## orthorhombic Ca$_2$Zn$_2$CuAl intermetallic (Cmcm)
DFT-r2SCAN results
formation energy: -0.28 eV per atom

## stannite-type Cu$_2$ZnSnS$_4$, $\mathrm{Pb_{Zn}}$, substituted fraction x = 1/4
MACE-MPA-0 (machine-learned potential) results
substitution energy: 1.57 eV

## spinel ZnGa$_2$O$_4$
DFT (LDA) results
calculated widest gap near the Fermi level: 2.551 eV
calculated gap between filled and empty levels: 2.551 eV

## rhombohedral Ca$_2$Mg$_3$Ga intermetallic (R-3m)
DFT-r2SCAN results
lattice constant a: 6.009 Å
lattice constant c: 14.80 Å

## rhombohedral magnesium hafnium oxide (MgHfO$_3$) (R-3), $\mathrm{Vac_{Mg}}$ (q = 0), 70 atoms per supercell
DD-r2SCANH results
net spin moment of the cell: 2 μB

## rhombohedral zirconium telluride (ZrTe$_2$) (R-3m), 2D sheet, 2 layers thick
DFT (LDA) results
remark: doubtful
work function: 5.16 eV

## AgZn2GaSe4 (Pm), Br substituting for Se (next to 1 Ga and 3 Zn), 1 in 16
DFT-r2SCAN results
lattice constant a: 6.734 Å
lattice constant b: 4.072 Å
lattice constant c: 7.171 Å
mean distance from the doped site to its 4 nearest neighbours: 2.808 Å
change in volume per atom: 2.491 %

## tetragonal Rh$_2$AgGa$_2$ intermetallic (P4/mbm)
DFT-r2SCAN results
lattice constant a: 7.125 Å
lattice constant c: 2.909 Å
density: 10.19 g/cm³
mean distance to the nearest neighbour: 2.567 Å
shortest distance between two atoms: 2.524 Å

## trigonal Au$_3$In$_4$Bi$_3$ intermetallic (P3m1)
DFT-r2SCAN results
lattice constant a: 4.502 Å
lattice constant c: 15.41 Å

## monoclinic In$_5$Sn$_2$Bi$_4$ intermetallic (P2/m)
PBEsol+D3(BJ) results
density of states within about 0.4 eV of the Fermi level: 0.501 states/eV per atom

## rhombohedral magnesium zirconium niobium nitride (Mg$_4$ZrNb$_3$N$_8$) (R-3m), $\mathrm{Vac_{N}}$ (q = 0) (next to 3 Mg, 2 Nb and 1 Zr), 32-atom cell, μ$_i$ = μ$_i$(pure element)
mBEEF results
remark: doubtful: it includes the strain energy of another functional's geometry
formation energy: 3.24 eV

## orthorhombic NbRh intermetallic (Pmma), $\mathrm{Ag_{Rh}}$ (site 1 of 2), substituted fraction x = 1/12
DFT (LDA) results
remark: doubtful: it includes the strain energy of another functional's geometry
substitution energy: 1.46 eV

## tetragonal C1 N7 Zr8 (P4/mmm), $\mathrm{Vac_{N}}$ (q = 0) (site 3 of 4), 32 atoms per supercell
rMS-RPBEl results
density of states within about 0.4 eV of the Fermi level: 0.318 states/eV per atom

## tetragonal titanium silicide (Ti$_5$Si$_4$) (P4$_1$2$_1$2), $\mathrm{Sb_{Si}}$ (site 2 of 2), substituted fraction x = 1/16
N12 results
density of states within about 0.4 eV of the Fermi level: 0.654 states/eV per atom

## CdBiSb (P3m1), (11-20) surface, 12.8 Å film
PET-OMat-S (machine-learned potential) results
surface energy: 0.28 J/m²

## trigonal Pt5 Se8 Te2 (P-3m1), $\mathrm{Se_{Pt}}$ (q = 0) (site 2 of 3), 45 atoms per supercell
GFN1-xTB (tight binding) results
density of states within about 0.4 eV of the Fermi level: 0.335 states/eV per atom